Simulation summary

Crystal	System	Functional	Remark	Result
3-atom Pd nucleus on an Al(111) substrate	energetically preferred flat adsorption geometry	r2SCAN+rVV10	-	shortest Pd-Pd distance within the cluster 2.84 Å; shortest distance to a surface Al atom 2.40 Å; net Hirshfeld spin moment on the cluster 0.0 μB; adhesion energy against the free cluster frozen in this shape (positive if bound) 10.88 eV
adsorbed palladium cluster of 6 atoms on clean GaAs(110)	energetically preferred flat adsorption geometry	r2SCAN+rVV10	the flat form isn't level	shortest Pd-Pd distance within the cluster 2.79 Å; shortest distance to a surface As atom 2.34 Å; net Bader charge on the cluster -1.39 e; net Hirshfeld spin moment on the cluster 0.0 μB; adhesion energy against the free cluster frozen in this shape (positive if bound) 17.68 eV